Task: estimate the MACE-MPA-0 (machine-learned potential) result for CsRbLi2Zn2O4 [C222] (+2% uniaxial strain along [001]).
Answer: total energy per atom referenced to zero strain 1.717 meV per atom and uniaxial stress (tension positive) 1.775 GPa

Task: estimate the DD-PBE0 result for RbNaO [F-43m].
Answer: strong optical absorption onset E_onset at 10 μm⁻¹ 4.342 eV, optical reflectivity at a wavelength of 589 nm 6.885 %, index of refraction at 589 nm 1.712, extinction coefficient at 589 nm 0.000, index of refraction at 193 nm 1.784 and extinction coefficient at 193 nm 0.762

Q: What does DFT-r2SCAN give for C1 N3 Zr4 [P-3m1, no. 164]?
A: The basal-plane ρe-ph at 300 K is 36.79 μΩ-cm, the ρph(300 K) along c is 15.28 μΩ-cm, the EPC constant λ is 0.479 and the electron MFP at 300 K is 6.545 nm.

Q: What does DFT-PBEsol give for Ga1 O6 Ru1 Sr2 [Fm-3m, no. 225] (remark: not the ground state)?
A: The mean atomic volume is 11.8 Å³/atom.

Q: What does SevenNet-0+D3(BJ) (machine-learned potential) give for Ba3 O5 Si1 [I4/mcm, no. 140]?
A: The ΔEf is -3.03 eV/atom.

Task: estimate the SOGGA result for Er1 F1 S1 [P4/nmm, no. 129] (remark: not the ground state).
Answer: electronic density of states near the Fermi level (within about 0.2 eV) 2.111 states/eV per atom, spin polarisation in the vicinity of the Fermi level -93.77 % and largest atomic spin magnetic moment 2.729 Bohr magnetons

Q: What does DFT-r2SCAN give for Au2Ga2Te3Se [C2] (-2.4% biaxial strain in the (001) plane)?
A: The mean atomic volume is 28.0 Å³/atom.

Q: What does rev-vdW-DF2 give for Al2 As3 In2 P1 [P-4m2, no. 115] (+2% biaxial strain in the (110) plane)?
A: The mean atomic volume is 26.1 Å³/atom.

Task: estimate the PET-OMAD-S (machine-learned potential) result for Ge1 Si1 Ta2 Ti2 [P4mm, no. 99] (+0.75% shear strain between [110] and [001]).
Answer: lowest q = 0 optical phonon frequency ν_opt (minus sign if imaginary) 72.62 cm⁻¹

Q: What does DFT-r2SCAN give for Se1 Si1 Zr3 [Cmcm, no. 63] (+1.6% biaxial strain in the (001) plane)?
A: The electronic density of states near the Fermi level (within about 0.2 eV) is 0.534 states/eV per atom, the total energy per atom referenced to zero strain is 5.046 meV per atom and the average in-plane normal stress (+ tensile, − compressive) is 2.260 GPa.

Task: estimate the DFT-r2SCAN result for La4 Lu2 O9 [P-3m1, no. 164].
Answer: calculated energy band gap 4.37 eV

Task: estimate the DFT-HSE06 result for Pd4 W1 [I4/m, no. 87].
Answer: ΔEf -0.14 eV/atom

Task: estimate the r2SCAN+D3(BJ)-ATM result for Ba2ZnF6 [P-3m1] (remark: without LO-TO splitting).
Answer: maximum zone-center phonon frequency (no LO-TO splitting) 457 cm⁻¹

Q: What does MACE-MPA-0 (machine-learned potential) give for Cr5Ru3 [P4/mmm]?
A: The lowest q = 0 optical phonon frequency ν_opt (minus sign if imaginary) is 72.48 cm⁻¹.

Q: What does MACE-MPA-0 (machine-learned potential) give for N1 Ni3 Pt1 [Pm-3m, no. 221]?
A: The lowest q = 0 optical phonon frequency ν_opt (minus sign if imaginary) is 103.3 cm⁻¹.

Q: What does DFT-PBEsol give for Al1 Ga1 N3 Sc1 [Imm2, no. 44]?
A: The transverse elastic wave velocity in the polycrystal is 5.102 km s⁻¹ and the ΘD (elastic) is 790.2 K.

Task: estimate the EAM (force field) result for Ti4CuAl3 [P3m1].
Answer: K0 80 GPa

Task: estimate the DFT-HSE06 result for Ag2 F6 K1 Rh1 [R-3, no. 148].
Answer: calculated smallest valence-to-conduction band gap at the same k-point 4.019 eV

Q: What does DFT (LDA) give for RbKCl2 [Fm-3m]?
A: The me* is 0.35 m₀.

Q: What does vdW-DF3-opt1 give for Ag1 Ca2 [I4/mcm, no. 140]?
A: The ΔEf is -0.27 eV/atom.

Q: What does TM give for Ce1 Cl2 H1 [P63/mmc, no. 194]?
A: The magnetic moment is 0.25 μB/atom.

Q: What does DFT (LDA) give for Ga1 In2 N1 Sb2 [P3m1, no. 156] (-1.5% biaxial strain in the (11-20) plane)?
A: The electronic density of states near the Fermi level (within about 0.2 eV) is 0.217 states/eV per atom, the total energy per atom referenced to zero strain is 3.559 meV per atom and the average in-plane normal stress (+ tensile, − compressive) is -1.641 GPa.

Q: What does DFT-HSE06 give for Ga1 H5 K2 [P4/mmm, no. 123] (remark: without LO-TO splitting)?
A: The maximum zone-center phonon frequency (no LO-TO splitting) is 1476 cm⁻¹.

Task: estimate the r2SCAN+rVV10 result for In1 Pb1 S3 [P-31m, no. 162].
Answer: mean atomic volume 27.7 Å³/atom

Q: What does r2SCAN+SOC give for Hf1 Si2 Ti1 [Amm2, no. 38]?
A: The electronic density of states near the Fermi level (within about 0.2 eV) is 0.288 states/eV per atom and the average Fermi velocity is 3.903 10⁵ m/s.

Task: estimate the DFT-r2SCAN result for TlAlPAs [R3m].
Answer: mean atomic volume 25.1 Å³/atom

Task: estimate the DFT-PBEsol result for Hf2 N3 V2 [I4/mmm, no. 139] (remark: without LO-TO splitting).
Answer: maximum zone-center phonon frequency (no LO-TO splitting) 749 cm⁻¹

Q: What does DFT-HSE06 give for Ba6SiGeO2 [Imm2] (at 2 GPa)?
A: The calculated energy band gap is 0.27 eV.

Q: What does r2SCAN+rVV10 give for F2 Mn2 O1 S2 Sr2 [I4/mmm, no. 139]?
A: The mean atomic volume is 16.6 Å³/atom.

Task: estimate the PET-OMat-S (machine-learned potential) result for Hf2 Nb1 Sb1 [P4/mmm, no. 123].
Answer: mean atomic volume 20.9 Å³/atom

Task: estimate the DFT-r2SCAN result for Bi1 Cs1 S2 [R3m, no. 160].
Answer: K0 40 GPa

Q: What does DFT-HSE06 give for LiAlS2 [R-3m]?
A: The calculated energy band gap is 2.92 eV.